Formula & Symmetry & Method & Calculated widest gap near the Fermi level [eV] & Calculated gap between filled and empty levels [eV] \\
\hline
Nb2Tl5S4Br9 & C2/m & DSH & 3.432 & 3.432 \\